Computed values

aluminum indium selenide (AlInSe₂) (Cm, No. 8)
functional: GGA-PBEsol
remark: doubtful: it relaxed to a cell whose proportions differ from the given one's by over 8%; without LO-TO splitting
top optical phonon: 342 cm⁻¹

zirconium tungsten cobalt silicide (ZrWCoSi₂) (I4̄m2, No. 119)
functional: SevenNet-l3i5 (machine-learned potential)
energy of formation: -0.48 eV per atom